Computed values

compound	symmetry	case	functional	E_vac − EF [eV]
intermetallic HfPdCuIn(110)	F-43m, #216	d_slab = 9.1 Å	DFT (PBEsol)	4.29
HfZr3NbN5	Imm2	(010) surface, 6.8 Å film	r2SCAN meta-GGA	2.23